Computed values

## AgMg$_{3}$Sr$_{4}$ (P4/mmm), (110)-oriented surface, 5.7 Å thin film
DFT-HSE06 results
remark: doubtful
D(E) averaged from about 0.2 eV below to about 0.2 eV above E$_{F}$: 0.824 states/eV per atom

## Zn$_{4}$Ni$_{5}$Ir (P4/mmm), (110)-oriented surface, 3.7 Å thin film
DFT-HSE06 results
D(E) averaged from about 0.2 eV below to about 0.2 eV above E$_{F}$: 0.389 states/eV per atom

## MgZrPd2, (110) film, about 9 Å thick
MS1 results
remark: doubtful
D(E) averaged from about 0.2 eV below to about 0.2 eV above E$_{F}$: 0.652 states/eV per atom

## Ru$_{2}$MoHf$_{3}$ (P4/mmm), (110)-oriented surface, 4.5 Å thin film
DFT-r2SCAN results
D(E) averaged from about 0.2 eV below to about 0.2 eV above E$_{F}$: 0.788 states/eV per atom

## In$_{5}$AgMg$_{4}$ (P4/mmm), (110)-oriented surface, 4.5 Å thin film
DFT (LDA) results
remark: doubtful
D(E) averaged from about 0.2 eV below to about 0.2 eV above E$_{F}$: 0.475 states/eV per atom

## RhNiP (P4/nmm), (100) surface, 8.7 Å film
HISS results
D(E) averaged from about 0.2 eV below to about 0.2 eV above E$_{F}$: 0.217 states/eV per atom

## NiAs-type TiSe
DFT-PBEsol results
D(E) averaged from about 0.2 eV below to about 0.2 eV above E$_{F}$: 0.578 states/eV per atom
average v$_{F}$: 2.679 10⁵ m/s

## CuAl, (010) film, thickness ≈ 8 Å, indices referred to the ordered cell, Sn substituted for the outermost Al
MS0 results
D(E) averaged from about 0.2 eV below to about 0.2 eV above E$_{F}$: 0.292 states/eV per atom

## Nb$_{2}$Zr$_{3}$N$_{5}$ (C2/m), (100)-oriented surface, 13.8 Å thin film
DFT-PBEsol results
D(E) averaged from about 0.2 eV below to about 0.2 eV above E$_{F}$: 0.457 states/eV per atom

## Sn$_{4}$NiLa$_{2}$ (Amm2)
SOGGA results
D(E) averaged from about 0.2 eV below to about 0.2 eV above E$_{F}$: 0.508 states/eV per atom

## SnAg$_{5}$Se$_{6}$ (C2/m), (010)-oriented surface, 17.3 Å thin film
DFT-HSE06 results
D(E) averaged from about 0.2 eV below to about 0.2 eV above E$_{F}$: 0.426 states/eV per atom

## PdNiCu2 (R-3m), (11-20) surface, 3.9 Å film
DFT-HSE06 results
D(E) averaged from about 0.2 eV below to about 0.2 eV above E$_{F}$: 0.286 states/eV per atom
spin polarization near the Fermi level: 12.27 %
maximum spin magnetic moment on a single atom: 0.927 μ_B

## Ag7Al (I4/mmm)
EV93 results
D(E) averaged from about 0.2 eV below to about 0.2 eV above E$_{F}$: 0.272 states/eV per atom

## Ga$_{5}$Co$_{2}$La (Immm), (100)-oriented surface, 6.0 Å thin film
DFT-r2SCAN results
D(E) averaged from about 0.2 eV below to about 0.2 eV above E$_{F}$: 0.806 states/eV per atom

## CoSeBr (Pmmn), sheet, 1 layer
rVV10 results
D(E) averaged from about 0.2 eV below to about 0.2 eV above E$_{F}$: 0.349 states/eV per atom
maximum spin magnetic moment on a single atom: 0.127 μ_B

## GaZnAg (I4mm), (100)-oriented surface, 12.1 Å thin film
PBEsol+D3(BJ) results
remark: doubtful
D(E) averaged from about 0.2 eV below to about 0.2 eV above E$_{F}$: 0.257 states/eV per atom

## Al$_{2}$Ag$_{2}$Ba (P4/nmm), (100)-oriented surface, 4.6 Å thin film
DFT-r2SCAN results
D(E) averaged from about 0.2 eV below to about 0.2 eV above E$_{F}$: 0.523 states/eV per atom

## Nb$_{2}$PtS$_{4}$Se$_{2}$ (C2/m)
r2SCAN+SOC results
D(E) averaged from about 0.2 eV below to about 0.2 eV above E$_{F}$: 0.171 states/eV per atom

## HfNb2Sn (P21/m)
SCAN+rVV10 results
D(E) averaged from about 0.2 eV below to about 0.2 eV above E$_{F}$: 0.788 states/eV per atom

## InAgAu$_{2}$ (I$\bar{4}$m2), (100)-oriented surface, 10.2 Å thin film
LDA (VWN) results
remark: doubtful
D(E) averaged from about 0.2 eV below to about 0.2 eV above E$_{F}$: 0.304 states/eV per atom

## InNiSc$_{2}$ (P4/mmm), (110)-oriented surface, 9.0 Å thin film
DFT-PBEsol results
D(E) averaged from about 0.2 eV below to about 0.2 eV above E$_{F}$: 0.668 states/eV per atom

## TiMoGe4 (F222)
DFT-r2SCAN results
D(E) averaged from about 0.2 eV below to about 0.2 eV above E$_{F}$: 0.418 states/eV per atom

## Co3Pt4Cu (P4/mmm), (110) surface, 3.8 Å film
r2SCAN+rVV10 results
D(E) averaged from about 0.2 eV below to about 0.2 eV above E$_{F}$: 0.886 states/eV per atom
spin polarization near the Fermi level: -63.69 %
maximum spin magnetic moment on a single atom: 2.316 μ_B

## MoZrHf (I4mm)
DFT-HSE06 results
D(E) averaged from about 0.2 eV below to about 0.2 eV above E$_{F}$: 1.127 states/eV per atom
average v$_{F}$: 3.688 10⁵ m/s

## Ir3InAl2 (P4/mmm), (110) surface, 6.3 Å film
MS1 results
D(E) averaged from about 0.2 eV below to about 0.2 eV above E$_{F}$: 0.676 states/eV per atom

## PtSrBaGe (R3m), (11$\bar{2}$0)-oriented surface, 6.6 Å thin film
DFT-PBEsol results
D(E) averaged from about 0.2 eV below to about 0.2 eV above E$_{F}$: 0.959 states/eV per atom

## FeMnSi$_{2}$ (P2$_{1}$), (100)-oriented surface, 13.3 Å thin film
DFT-r2SCAN results
D(E) averaged from about 0.2 eV below to about 0.2 eV above E$_{F}$: 0.505 states/eV per atom
spin polarization near the Fermi level: -45.56 %
maximum spin magnetic moment on a single atom: 3.224 μ_B

## Al$_{5}$Ni$_{2}$Rh$_{2}$Ir (R3m), (11$\bar{2}$0)-oriented surface, 8.3 Å thin film
DFT-r2SCAN results
D(E) averaged from about 0.2 eV below to about 0.2 eV above E$_{F}$: 0.423 states/eV per atom

## AlNiSc$_{2}$ (P4/mmm), (110)-oriented surface, 4.5 Å thin film
DFT-r2SCAN results
D(E) averaged from about 0.2 eV below to about 0.2 eV above E$_{F}$: 1.198 states/eV per atom

## CuHf$_{2}$Ge, (010) film, thickness ≈ 8 Å, indices referred to the ordered cell, Au substituted for the outermost Cu
DFT-PBEsol results
D(E) averaged from about 0.2 eV below to about 0.2 eV above E$_{F}$: 0.781 states/eV per atom

## ZrGaSe (P4/nmm), (100) surface, 5.5 Å film
DFT-HSE06 results
D(E) averaged from about 0.2 eV below to about 0.2 eV above E$_{F}$: 0.313 states/eV per atom

## Cu$_{2}$Ni$_{3}$Co, (0001) film, thickness ≈ 12 Å, Pd substituted for the outermost Ni
DFT-r2SCAN results
D(E) averaged from about 0.2 eV below to about 0.2 eV above E$_{F}$: 0.689 states/eV per atom
spin polarization near the Fermi level: -64.77 %
maximum spin magnetic moment on a single atom: 2.056 μ_B